Computed values

formula & case & theory & remark & change in adsorbate binding energy from the clean surface (positive = weakened, negative = strengthened) [eV] \\
\hline
H2 adsorbed on Ir(111) already carrying 7.8 F adatoms per square nanometre & 1.03 nm² surface supercell & rev-vdW-DF2 & this method missed its lab check on clean surfaces; an adsorbed state may be short-lived; it binds differently on the clean surface & -0.67 \\
NH2_ad on the ruthenium (0001) facet already bearing Cp ligands at a surface density of 1.3 nm⁻² & 1.59 nm² surface supercell & optB88-vdW//rev-vdW-DF2 & the same calculation in rev-vdW-DF2 missed its lab check on clean surfaces; the clean surface's cell may differ in width & 0.04 \\
H2 adsorbed on Mo(110) precovered with 2.7 N(CH3)2 per nm² & 1.12 nm² cell & rev-vdW-DF2 & this method missed its lab check on clean surfaces; an adsorbed state may be short-lived; it may split as it lands & 0.00 \\
HCO adsorbed on Rh(111) precovered with 7.9 O per nm² & 1.01 nm² cell & rev-vdW-DF2 & this method missed its lab check on clean surfaces; the layer rearranges into a higher form than its reference, and a lower one may exist; an adsorbed state may be short-lived; the search may have missed a lower arrangement of the layer & 0.95 \\